DFT results

| Compound | Symmetry | System | Theory | Result |
|---|---|---|---|---|
| Sc5MgAl3 | P63/mcm | - | r2SCAN | cell volume per atom 21.0 Å³/atom |
| Ga7Al24WN32 | P1 | (-111) surface | r2SCAN | surface energy γ 2.19 J/m2 |
| KY18Cu5Si6S42 | R3 | - | r2SCANh | cell volume per atom 20.4 Å³/atom |
| BaAl5 | P6/mmm | - | r2SCAN+rVV10 | formation energy from the elements -0.16 eV atom⁻¹ |
| ordered Hf0.25Zr0.75 | P63/mmc | (10-10) surface plane | r2SCAN | surface energy γ 1.83 J/m2 |
| BaSi4O9 | P-6c2 | gap: G0W0, wavelength: 193, thickness: 500 | r2SCAN with independent particles and G0W0's gap | variation of the optical absorption onset with polarisation 0.01 eV; α at λ = 193 nm 0.00 per μm; maximum theoretical power conversion efficiency (PCE) of a solar absorber layer 500 nm thick 0.0 %; independent-particle electronic dielectric constant 2.52; Abbe value 103.8 |
| TiSnO4 | Cmmm | (010) surface | r2SCAN+U+rVV10 | surface energy γ 1.28 J/m2 |
| Cr2Ta3O12 | P2/c | - | r2SCAN | cell volume per atom 15.9 Å³/atom |